Y₃SbP (Pnma, #62) | r2SCAN+rVV10 | heat of formation -1.3 eV atom⁻¹